Within r²SCAN+rVV10, Cd2TaF6 (P-1) is found to have a net spin moment of 0.0 Bohr magnetons per atom. MnRh4Ga3(100) surface (Fd-3m) was studied in r2SCAN, where its surface formation energy equals 2.2 J/m². Within r²SCAN+rVV10, Sr9Bi2Te6 (Cmcm) is found to have a cell volume per atom of 39 Å³ per atom. Ti3N(10-12) surface (P6_3/mmc) was studied in r2SCAN, where its electron work function equals 3.8 eV. ScHf5N4(11-2) surface (C2/m) was studied in r2SCAN, where its surface formation energy equals 1.7 J/m². Within r2SCAN, BaPa2O6 (P-31m) (element: O) is found to have a surface oxygen vacancy formation energy of 6.09 eV. Hf24Si7PoO64 (C2) was studied in r2SCAN, where its volumetric mass density equals 9.22 g/cm3 and its atomization energy per atom equals 7.35 eV atom⁻¹. Within r²SCAN+rVV10, In3GaN4 (I-42m) is found to have a ΔE_f of -0.3 eV atom⁻¹. Ca8Au3Si12 (Cmmm) was studied in r2SCAN, where its shear modulus equals 49 GPa and its elastic modulus (E) equals 118 GPa. LiB26N26 (P-1) was studied in r²SCAN+D4, where its calculated E_g equals 1.0 eV. Pd6Ge2Te (P-62m) was studied in r²SCAN+rVV10, where its incompressibility equals 150 GPa. V2O(BO3) (Pnma) was studied in r2SCAN, where its ΔE_f equals -2.6 eV atom⁻¹.